Simulation summary

Task: estimate the DFT-r2SCAN result for Na3VO4 (sodium orthovanadate) (Pmn2_1) (element: Na).
Answer: mean binding energy Eb of the Na atoms 4.93 eV, average voltage for complete sodium deintercalation 4.93 V, volume change upon sodium uptake relative to the sodium-free structure 70.1 % and energy above competing phases after complete Na removal 951 meV per atom

Measurements on Ca2Sb (I4mm) find a density of 3.65 g/cm³ (single crystal).
Q: What does DFT-r2SCAN give for Ca2Sb (I4/mmm)?
A: The mass density is 3.54 g/cm3 and the E_coh is 3.30 eV per atom.

Q: What does DFT-r2SCAN give for ThNbC2 (R-3m)?
A: The net magnetization is 0.0 μB/atom.

Task: estimate the the RPA on formation and cohesion (on r2SCAN's orbitals) result for TiFeCoGe (F-43m).
Answer: E_coh (RPA) 4.57 eV per atom

Task: estimate the DFT-r2SCAN result for tungsten aluminum boride MAB phase.
Answer: formation energy -0.3 eV per atom

Task: estimate the DFT-r2SCAN result for Fe8Al3 (R-3m).
Answer: net magnetization 1.8 μB/atom

Experimentally, Sb2S3 (Pnma) has an electronic permittivity of 7.2 (orthorhombic, in the basal plane).
Q: What does DFT-r2SCAN give for stibnite (antimony trisulfide)?
A: The ε∞ is 11.17.

Task: estimate the DFT-r2SCAN result for the Ti3CuGa2(131) surface (Cmmm).
Answer: surface energy per unit area 1.7 J m-2

In the lab, ThGeTe (tetragonal) shows a density of 8.97 g/cm³ (powder, X-ray density).
Task: estimate the derived from the RPA on the volume (on r2SCAN's orbitals) result for ThGeTe (I4/mmm).
Answer: mass density ρ within the random phase approximation (RPA) 8.93 g/cm3

Task: estimate the diffusion Monte Carlo on cohesion (with LDA's fixed nodes) result for cubic perovskite strontium metasilicate.
Answer: E_coh (DMC) 5.98 eV per atom

Q: What does r2SCAN+U+rVV10 give for CuC2H3PO3·H2O (P21/c)?
A: The bulk modulus is 23 GPa.

Q: What does DFT-HSE06 give for LiYRuH6 (F-43m)?
A: The theoretical band-gap energy is 4.0 eV.

Task: estimate the derived from DFT (r2SCAN) result for Ag2B2Se3S (C2).
Answer: r²SCAN bandgap before the G₀W₀ correction 2.10 eV

Task: estimate the DFT-r2SCAN result for ScPd15Pb4 (P4/mmm).
Answer: net magnetization 0.0 μB/atom

Task: estimate the DFT-r2SCAN result for the Cr3Si-type Mo3Sn(110) surface.
Answer: surface energy per unit area 2.4 J m-2

Experiment gives FeBO3 (R-3c) a density of 4.28 g/cm³ (trigonal, 298 K, X-ray density).
Q: What does DFT-r2SCAN give for calcite-type iron borate?
A: The mass density is 4.26 g/cm3, the energy relative to competing phases is 1 meV per atom and the E_coh is 5.99 eV per atom.